Computed values

| formula | system | functional | remark | result |
|---|---|---|---|---|
| adsorbate-free Ru(0001) | S atom (in OS; bonded to O, and to 2 Ru of the surface) of reacted SOCl2 (split into OS (on Ru) and 2 × Cl (on Ru)), coverage = 0.99/nm2 | r²SCAN+rVV10 | other products may be lower | S-O bond distance 1.61 angstrom; length of the S-Ru bond to the substrate 2.31 angstrom; z coordinate relative to the highest non-hydrogen atom of the slab without adsorbate 1.9 angstrom |
| α-cristobalite SiO2(101) with 4.9 single silanols per nm² | S atom (bonded to O and Si of the surface) of adsorbed atomic S, coverage 0.61 per nm² | r²SCAN+rVV10 | at best metastable, as a reacted form is lower; a bond of the surface opens | length of the S-O bond to the substrate 1.67 angstrom; length of the S-Si bond to the substrate 2.11 angstrom; z coordinate relative to the highest non-hydrogen atom of the slab without adsorbate -0.1 angstrom |
| hydroxylated wurtzite ZnO(0001), with 5.6 bridging OH per nm² | S atom (in CH3O3S; bonded to 3 O and C) of the adsorbed product of the step OH* + MeSO3H → O3SMe* + H2O, coverage 0.92 per nm² | r²SCAN+rVV10 | the slab has an unscreened polarization field; the product may have lower forms | S-O bond distance 1.47 angstrom; S-C bond distance 1.76 angstrom; z coordinate relative to the highest non-hydrogen atom of the slab without adsorbate 1.1 angstrom |
| Al₂O₃ (amorphous, 7.2 surface OH per nm²) | S atom (bonded to O and Al of the surface; accepting an H bond from O) of reacted atomic S (turned into HOS (with OH from the slab, on Al)), coverage = 0.90/nm2 | r²SCAN+rVV10 | one small patch, and a learned potential made the glass; the surface is metastable, as it has a lower form; other products may be lower | length of the S-O bond to the substrate 1.71 angstrom; length of the S-Al bond to the substrate 2.25 angstrom; d(H···A) of the H-bond accepted from O 2.25 angstrom; z coordinate relative to the highest non-hydrogen atom of the slab without adsorbate 0.1 angstrom |
| bare Si(100), with buckled dimers (p(2×2)) | S atom (bonded to O and 2 Cl) of intact adsorbed SOCl2, coverage 0.85 per nm² | r²SCAN+rVV10 | at best metastable, as a reacted form is lower; a bond of the surface opens | S-O bond distance 1.62 angstrom; length of the shortest sulfur–chlorine bond 2.41 angstrom; distance from S to its farthest bonded Cl neighbor 2.46 angstrom; z coordinate relative to the highest non-hydrogen atom of the slab without adsorbate 1.5 angstrom |
| gaseous thionyl chloride (SOCl2) | S atom (bonded to O and 2 Cl), one molecule in free space | r²SCAN+rVV10 | - | S-O bond distance 1.44 angstrom; S-Cl bond distance 2.09 angstrom |